DFT results

According to DFT-HSE06, Hf substituting for Al in α-Al₂O₃ (R3̄c, No. 167) (charge 0, spin 1/2, about C3 symmetry, nucleus: Al with 6 O at 1.82 to 1.99 Å, 2.91 Å from the atom with the most spin, mean of 3 alike) (remark: the sign means little, as η is near 1) has an e²qQ/h of ²⁷Al of -2.53 MHz and an EFG asymmetry parameter η of 0.92.
At the PBEsol on HSE06 geometries level, antisite Al on the N sublattice in w-AlN (charge +3, spin 1/2, about C1 symmetry, nucleus: Al with 4 N at 1.84 to 1.90 Å, 4.57 Å from the atom with the most spin) (remark: this charge is never the stable one) shows an e²qQ/h of ²⁷Al of -5.24 MHz and a net spin within the atom's Voronoi cell of 0.009 electrons.